DFT results

| crystal | case | theory | remark | result |
|---|---|---|---|---|
| tetragonal GeO<sub>2</sub> | Pt hopping between interstitial positions, path: the lowest for long-range travel along one line, charge +2 | r2SCAN | not checked against measurements | lowest principal value of the saddle's elastic dipole less the ground state's orientation average (positive if it expands the crystal) -28.0 eV; middle principal value of the saddle's elastic dipole less the ground state's orientation average (positive if it expands the crystal) 6.0 eV; highest principal value of the saddle's elastic dipole less the ground state's orientation average (positive if it expands the crystal) 6.0 eV |
| reaction Al(CH3)(Cp)* → Al(Cp)* + CH3* on Al/Cu-terminated η2-CuAl(001) (axes b < c < a) | - | r2SCAN+rVV10//rev-vdW-DF2 | this method puts whole depositions too far uphill | reaction energy (each species adsorbed separately) 0.05 eV |